Simulation summary

pristine (-111) facet of m-HfO2, surface Hf atom (bonded to 6 O, and to P of the adsorbate; 1.1 Å below the adsorbate-free surface's top heavy atom) beside intact adsorbed PH3, at a coverage of 0.76/nm² by r²SCAN ΔSCF on r²SCAN+rVV10 geometries (remark: its lab check passed, but had no case like this; its calibration, in a metal, may not carry over; less sure for a transition metal in a compound) => Hf 4f7/2 binding energy (referenced to the vacuum level of the adsorbate-free surface, calibrated to one measured line) 21.77 eV